a fit to the RPA's screening (on r2SCAN's bands) gives CsPF6 [R-3] an inverse range of the screening of 1.44 Å⁻¹.
a fit to the RPA's screening (on r2SCAN's bands) predicts that LiNa5Sb2 [P-4m2] has an inverse range of the screening of 1.02 Å⁻¹.
a fit to the RPA's screening (on r2SCAN's bands) gives RbPbBr3 [Cmcm] an inverse range of the screening of 1.14 Å⁻¹.
a fit to the RPA's screening (on r2SCAN's bands) gives Ag2GeS3 [Cmc21] an inverse range of the screening of 1.25 Å⁻¹.
a fit to the RPA's screening (on r2SCAN's bands) predicts that double perovskite LuNaCs2Br6 has an inverse range of the screening of 1.17 Å⁻¹.
a fit to the RPA's screening (on r2SCAN's bands) predicts that cristobalite-type BPO4 [I-4] has an inverse range of the screening of 1.47 Å⁻¹.
a fit to the RPA's screening (on r2SCAN's bands) predicts that KBaAs [P4/nmm] has an inverse range of the screening of 1.13 Å⁻¹.
a fit to the RPA's screening (on r2SCAN's bands) predicts that LuLiS2 [R-3m] has an inverse range of the screening of 1.29 Å⁻¹.
a fit to the RPA's screening (on r2SCAN's bands) predicts that HgTl2GeSe4 [I-42m] has an inverse range of the screening of 1.20 Å⁻¹.
a fit to the RPA's screening (on r2SCAN's bands) gives α-AgSbS2 [C2/c] an inverse range of the screening of 1.26 Å⁻¹.
a fit to the RPA's screening (on r2SCAN's bands) gives K3BeH5 [Pnma] an inverse range of the screening of 1.20 Å⁻¹.
a fit to the RPA's screening (on r2SCAN's bands) predicts that PbK2O3 [Cmc2_1] has an inverse range of the screening of 1.28 Å⁻¹.
a fit to the RPA's screening (on r2SCAN's bands) gives Li4NF [P4/nbm] an inverse range of the screening of 1.22 Å⁻¹.
a fit to the RPA's screening (on r2SCAN's bands) predicts that beta-ZnP2 has an inverse range of the screening of 1.26 Å⁻¹.
a fit to the RPA's screening (on r2SCAN's bands) predicts that InCl [Cmcm] has an inverse range of the screening of 1.17 Å⁻¹.
a fit to the RPA's screening (on r2SCAN's bands) predicts that CuSe2Br [P2_1/c] has an inverse range of the screening of 1.19 Å⁻¹.
a fit to the RPA's screening (on r2SCAN's bands) predicts that KYSiS4 [P21] has an inverse range of the screening of 1.26 Å⁻¹.
a fit to the RPA's screening (on r2SCAN's bands) gives HfMgF6 [Fm-3m] an inverse range of the screening of 1.39 Å⁻¹.
a fit to the RPA's screening (on r2SCAN's bands) gives AgSrSb [P6_3/mmc] an inverse range of the screening of 1.21 Å⁻¹.
a fit to the RPA's screening (on r2SCAN's bands) predicts that TlInI2 [Amm2] has an inverse range of the screening of 1.13 Å⁻¹.
a fit to the RPA's screening (on r2SCAN's bands) predicts that YPb2F7 [C2/c] has an inverse range of the screening of 1.37 Å⁻¹.
a fit to the RPA's screening (on r2SCAN's bands) predicts that Sn2CaI6 [R-3m] has an inverse range of the screening of 1.12 Å⁻¹.
a fit to the RPA's screening (on r2SCAN's bands) gives K4CdZnS4 [I222] an inverse range of the screening of 1.21 Å⁻¹.
a fit to the RPA's screening (on r2SCAN's bands) predicts that chalcopyrite AlCuSe2 has an inverse range of the screening of 1.22 Å⁻¹.
a fit to the RPA's screening (on r2SCAN's bands) predicts that Cs2SbBrCl4 [I4mm] has an inverse range of the screening of 1.20 Å⁻¹.
a fit to the RPA's screening (on r2SCAN's bands) predicts that BeK2Rb2As2 [R-3m] has an inverse range of the screening of 1.06 Å⁻¹.
a fit to the RPA's screening (on r2SCAN's bands) gives wurtzite-derived BeCN2 an inverse range of the screening of 1.61 Å⁻¹.
a fit to the RPA's screening (on r2SCAN's bands) gives rocksalt CsH [Fm-3m] an inverse range of the screening of 1.11 Å⁻¹.
a fit to the RPA's screening (on r2SCAN's bands) predicts that NbCuI6 [P1] has an inverse range of the screening of 1.14 Å⁻¹.
a fit to the RPA's screening (on r2SCAN's bands) predicts that Hg2As3Br [C2/c] has an inverse range of the screening of 1.21 Å⁻¹.
a fit to the RPA's screening (on r2SCAN's bands) gives MgAg2GeS4 [I-42m] an inverse range of the screening of 1.24 Å⁻¹.
a fit to the RPA's screening (on r2SCAN's bands) gives BaHAt [P4/nmm] an inverse range of the screening of 1.19 Å⁻¹.